DFT results

We ran r2SCAN+rVV10 on tetragonal Ba2RuRhSi2 in P-4m2, No. 115 and found that its incompressibility is 33 GPa.
When CoCrS3 in P21/m is calculated with r²SCAN, the incompressibility is 78 GPa.
We ran r²SCAN on BaAgInGa2 in Imm2 and found that its incompressibility is 52 GPa.
When monoclinic Ti2Pd2Zn3 in C2/m, No. 12 is calculated with r²SCAN, the incompressibility is 127 GPa.